When NP<sub>5</sub>Sr<sub>9</sub> (Cm, monoclinic) is calculated with BLYP (remark: doubtful: it includes the strain energy of another functional's geometry), the E<sub>mix</sub> (ref. Sr<sub>3</sub>N<sub>2</sub> and Sr<sub>3</sub>P<sub>2</sub>, both C2/m) is 42.92 meV per atom.